First-principles data

With DFT-PBEsol, we obtain for Fe incorporated on the Ni sublattice (Fe_Ni) in hexagonal C₂InNb₄Ni (P6̄m2) (substitution level 1/4) a density of states within about 0.4 eV of the Fermi level of 0.519 states/eV per atom, a spin polarisation near the Fermi level of -1.48 % and a largest spin moment on one atom of 0.995 μB. With HSE12s, we obtain for Ba incorporated on the La sublattice (Ba_La) in hexagonal IrLa (P6₃/mmc) (substitution level 1/16) a density of states within about 0.4 eV of the Fermi level of 0.307 states/eV per atom. Calculations on Sn incorporated on the Al sublattice (Sn_Al) (next to 2 Ni and 6 Ru) in rhombohedral Al₇NiRu₆ (R3̄) (substitution level 1/14) with TM yield a density of states within about 0.4 eV of the Fermi level of 0.653 states/eV per atom. Calculations on hexagonal AgAu₈PdSr₂ (P6̄m2) with DFT-HSE06 (remark: doubtful) yield a density of states within about 0.4 eV of the Fermi level of 0.280 states/eV per atom. Calculations on a neutral vacant S site (Va_S) in hexagonal SZr₂ (P6₃/mmc) (24-atom simulation cell) with DFT-PBEsol yield a density of states within about 0.4 eV of the Fermi level of 0.651 states/eV per atom. Calculations on monoclinic Ag₅Au₇ (C2/m) with BEEF-vdW yield a density of states within about 0.4 eV of the Fermi level of 0.267 states/eV per atom. Calculations on a neutral vacant Pd site (Va_Pd) (site 5 of 7) in orthorhombic In₃Pd₁₃ (Amm2) (32-atom simulation cell) with DFT-HSE06 yield a density of states within about 0.4 eV of the Fermi level of 0.456 states/eV per atom. With DFT-PBEsol, we obtain for Si incorporated on the Ge sublattice (Si_Ge) in tetragonal GeScZn₂ (P4/mmm) (substitution level 1/8) a density of states within about 0.4 eV of the Fermi level of 0.299 states/eV per atom. With HSE12s, we obtain for tetragonal BRh₃Sn (I4/mcm) a density of states within about 0.4 eV of the Fermi level of 0.313 states/eV per atom. With mBEEF, we obtain for orthorhombic Pt₃Sc₂Ti₃Y (Amm2) a density of states within about 0.4 eV of the Fermi level of 0.897 states/eV per atom. With DFT-r2SCAN, we obtain for tetragonal GaY₃Zn₂ (P4/mmm) a density of states within about 0.4 eV of the Fermi level of 0.682 states/eV per atom. With DFT-HSE06, we obtain for a neutral vacant Au site (Va_Au) in tetragonal AuCu₂Mg (P4/mmm) (32-atom simulation cell) a density of states within about 0.4 eV of the Fermi level of 0.241 states/eV per atom. With DFT-HSE06, we obtain for Ge substituting for Si in NbNiSi (P4/nmm) (1 in 8) a density of states within about 0.4 eV of the Fermi level of 0.557 states/eV per atom. Calculations on Ge incorporated on the Si sublattice (Ge_Si) (next to 6 Co, 1 Fe and 6 Si) in rhombohedral Co₃FeSi₄ (R3) (substitution level 1/16) with DFT-HSE06 yield a density of states within about 0.4 eV of the Fermi level of 0.124 states/eV per atom, a spin polarisation near the Fermi level of 96.28 % and a largest spin moment on one atom of 1.127 μB. With DFT (LDA), we obtain for tetragonal AsNi₂PPdRh (P4mm) a density of states within about 0.4 eV of the Fermi level of 0.459 states/eV per atom. Calculations on L12 InNi₃ with DFT-r2SCAN yield a density of states within about 0.4 eV of the Fermi level of 0.742 states/eV per atom and a largest spin moment on one atom of 0.339 μB. Calculations on monoclinic Ge₃Sn₂ (Cm) with r2SCAN+rVV10 yield a density of states within about 0.4 eV of the Fermi level of 0.069 states/eV per atom. Calculations on Sc substituting for Lu in LuPdSn (P31m) (1 in 9) with HISS yield a density of states within about 0.4 eV of the Fermi level of 0.309 states/eV per atom. Calculations on W substituting for Ti in TiAu2 (I4/mmm) (1 in 9) with WC yield a density of states within about 0.4 eV of the Fermi level of 0.746 states/eV per atom, a spin polarisation near the Fermi level of 20.47 %, a net spin moment of the cell of 2.959 μB and a largest spin moment on one atom of 0.380 μB. With DFT (LDA), we obtain for a neutral Sc-on-Cu antisite defect (Sc_Cu) in tetragonal Cu₄P₂Sc (P4₂/mnm) (28-atom simulation cell) a density of states within about 0.4 eV of the Fermi level of 0.285 states/eV per atom. Calculations on a neutral Sr-on-Ba antisite in Ba4SrCa3 (P4/mmm) (32-atom cell) with DFT-HSE06 yield a density of states within about 0.4 eV of the Fermi level of 1.362 states/eV per atom. Calculations on neutral O at an interstitial site (Oᵢ) in tetragonal PdS₈V₄ (I4̄m2) (26-atom simulation cell) with BEEF-vdW yield a density of states within about 0.4 eV of the Fermi level of 0.579 states/eV per atom, a spin polarisation near the Fermi level of 18.34 %, a net spin moment of the cell of 8.367 μB and a largest spin moment on one atom of 1.298 μB. With optB88-vdW, we obtain for tetragonal C₃Ta₂Zr (I4/mmm) a density of states within about 0.4 eV of the Fermi level of 0.302 states/eV per atom. Calculations on tetragonal Ge₂W (I4/mmm) with DFT-PBEsol yield a density of states within about 0.4 eV of the Fermi level of 0.272 states/eV per atom. Calculations on orthorhombic NbNiTa (Fddd) with r2SCAN+SOC yield a density of states within about 0.4 eV of the Fermi level of 0.985 states/eV per atom. Calculations on tetragonal AlInTi₂ (P4/mmm) with DFT-PBEsol yield a density of states within about 0.4 eV of the Fermi level of 0.826 states/eV per atom. Calculations on UCuSb (P63/mmc) with DFT-r2SCAN yield a density of states within about 0.4 eV of the Fermi level of 0.863 states/eV per atom, a spin polarisation near the Fermi level of 41.55 % and a largest spin moment on one atom of 2.561 μB. With r2SCAN+rVV10+SOC, we obtain for Pb incorporated on the Al sublattice (Pb_Al) in cubic Al₂Pd (Fm3̄m) (substitution level 1/32) (remark: doubtful) a density of states within about 0.4 eV of the Fermi level of 0.318 states/eV per atom. With DFT-r2SCAN, we obtain for Ti substituting for V (site 1 of 2) in Ta2NbV2N5 (P3m1) (1 in 8) a density of states within about 0.4 eV of the Fermi level of 0.244 states/eV per atom. Calculations on a neutral Cu-on-Ni antisite defect (Cu_Ni) in monoclinic Cu₃Ni₂Y₂ (C2/m) (28-atom simulation cell) with DFT-PBEsol yield a density of states within about 0.4 eV of the Fermi level of 0.598 states/eV per atom. Calculations on a neutral vacant Ag site (Va_Ag) (site 1 of 3) in monoclinic Ag₃In (C2/m) (32-atom simulation cell) with DFT-HSE06 yield a density of states within about 0.4 eV of the Fermi level of 0.283 states/eV per atom. With DFT (LDA), we obtain for tetragonal Mg₃RuSc₂ (P4/mmm) a density of states within about 0.4 eV of the Fermi level of 0.482 states/eV per atom.